Simulation summary

We ran HSE06 on an O atom (bonded to 2 Si at 1.62 to 1.64 Å with an angle of 177°; 2.6 Å from the defect's centre; 0.2 Å into the Si from the Si/SiO2 interface at the channel's lower face) at an O vacancy (charge 0; 0.9 Å into the amorphous SiO2 from the Si/SiO2 interface at the channel's lower face) in a stack of HfO<sub>2</sub>/SiO<sub>2</sub> gate stack on Si(001) (remark: one small model of the interface) and found that its intrinsic-atomic-orbital (IAO) charge of O (ground state) is -0.92 e.